compound	symmetry	system	method	remark	result
Bi2Ga2STe5	R3m	-	DFT-HSE06	doubtful: it includes the strain energy of another functional's geometry	energy of formation -0.21 eV/atom
Ti2PdAl3	R-3m	-	MACE-MPA-0 (machine-learned potential)	-	energy of formation -0.57 eV/atom
TiNbSiC	P63mc	-	PET-MAD-S 1.6 (machine-learned potential)	-	volume 13.4 Å³/atom
MoSTe	P-6m2	-	DFT (LDA)	-	lowest optical phonon at the zone centre (negative if imaginary) 32.50 cm⁻¹
Rb2CdF2Cl2	I4/mmm	under 3 GPa	DFT-r2SCAN	-	static permittivity 5.4
Ga6P3As2Sb	P3m1	-	DFT-r2SCAN	-	energy of formation -0.40 eV/atom
δ-Pd2Al3	P-3m1	-	DFT (LDA)	without LO-TO splitting	top optical phonon 347 cm-1
TaRhSn	F-43m	-	DFT-r2SCAN	-	bulk modulus 181 GPa